Calculated properties

Pca2₁ HfO₂ with Mg on 3.12% and Ta on 6.25% of the cation sites, stress-free, one SQS (Hf₂₉Ta₂MgO₆₄), homogeneous switching, polar layers become spacers and spacers become polar
functional: r2SCAN+rVV10
mean anion shift relative to the cation sublattice: 0.565 Å
effective charge of an anion over its travel: -1.96 e